Computed values

With LDA, we obtain for TaRhRu2 (I-4m2, tetragonal) (remark: doubtful: it includes the strain energy of another functional's geometry) a formation energy per atom of -0.26 eV/atom. With SevenNet-l3i5 (machine-learned potential), we obtain for CaLa2TiO6 (R3, rhombohedral) a formation energy per atom of -3.28 eV/atom. With SevenNet-l3i5 (machine-learned potential), we obtain for Pb2ZnSn3S6 (C2/m, monoclinic) a formation energy per atom of -0.47 eV/atom. With r2SCAN+rVV10, we obtain for InGaSSe (Pm, monoclinic) (remark: doubtful: it includes the strain energy of another functional's geometry) a formation energy per atom of -0.69 eV/atom. Calculations on AlGa3S2Se4 (Cm, monoclinic) with r2SCAN+D4 (remark: doubtful: it includes the strain energy of another functional's geometry) yield a formation energy per atom of -0.79 eV/atom. With PBEsol, we obtain for Ga4Al3N5P2 (Cm, monoclinic) a formation energy per atom of -0.59 eV/atom. Calculations on ordered Zn0.75Cd0.25S (P-43m, cubic) with r2SCAN+D3(BJ)-ATM yield a formation energy per atom of -0.97 eV/atom. With PET-OMat-S+D3(BJ) (machine-learned potential), we obtain for CdZn4S3Te2 (Imm2) a formation energy per atom of -0.60 eV/atom. Calculations on Mo2C (R-3m, rhombohedral) with RPA@r2SCAN yield a formation energy per atom of -0.08 eV/atom. In experiments on Mo2C (phase not stated), the formation enthalpy is -0.158 eV/atom (298 K). Calculations on Ti4GaPb (P-6m2, hexagonal) with PET-MAD-S 1.6 (machine-learned potential) yield a formation energy per atom of -0.26 eV/atom. With PBEsol, we obtain for Y3Ru2Ga (P4/mmm, tetragonal) a formation energy per atom of -0.41 eV/atom. Calculations on Ge3Se (Cmcm, orthorhombic) with optPBE-vdW yield a formation energy per atom of 0.20 eV/atom.